Nb3Mn3ZnSi2 [P-6], (20-21) surface by DFT-r2SCAN => surface energy σ 2.33 J m⁻²
Sc3LaSi3 [#62] by DFT-r2SCAN (remark: the magnetic order is undecided) => magnetic moment 0.00 μB per atom